First-principles data

GaAlB$_{2}$As$_{4}$ [Pm, #6] / PBEsol (remark: doubtful) / mean electron mass: 0.32 electron masses
Fr4ClBr3 [Pm-3m] / r2SCAN+SOC / mean electron mass: 0.35 electron masses
Hf$_{2}$ZrTe$_{3}$H$_{6}$ [Cm, #8] / HISS+SOC (remark: doubtful) / mean electron mass: 0.27 electron masses
Cs$_{2}$ZrBr$_{6}$ [P$\bar{3}$m1, #164] / rMGGAC (remark: doubtful) / mean electron mass: 2.46 electron masses
AlIn$_{3}$P$_{2}$AsSb [P1, #1] / PBEsol / mean electron mass: 0.05 electron masses
K2ThSb2 [P-3m1] / HISS+SOC (remark: doubtful) / mean electron mass: 0.58 electron masses
Zr$_{3}$Sn$_{2}$S$_{5}$Se$_{5}$ [P3m1, #156] / r2SCAN+D3(BJ) / mean electron mass: 0.48 electron masses
LiAgB$_{2}$O$_{4}$ [I$\bar{4}$, #82] / r2SCAN / mean electron mass: 0.55 electron masses
TlK4CuO2S [P4/mmm] / HISS+SOC / mean electron mass: 0.46 electron masses
AlInO$_{2}$Cl$_{2}$ [Pmm2, #25] / r2SCAN+rVV10 / mean electron mass: 0.43 electron masses
RbAlCl$_{6}$ [P1, #1] / r2SCAN (remark: doubtful) / mean electron mass: 3.72 electron masses
K2YSbTe4 [P2/m] / HLE17 (remark: doubtful) / mean electron mass: 0.30 electron masses
Ba2PtO4 [Pbam] / TASK / mean electron mass: 6.04 electron masses
Ba$_{6}$ZrTe$_{3}$Se$_{5}$ [Fmm2, #42] / PBEsol / mean electron mass: 0.57 electron masses
Sr$_{3}$CaSiGeO$_{8}$ [C2, #5] / r2SCAN / mean electron mass: 0.43 electron masses
Na$_{2}$SrPbI$_{6}$ [R3, #146] / WC (remark: doubtful) / mean electron mass: 1.19 electron masses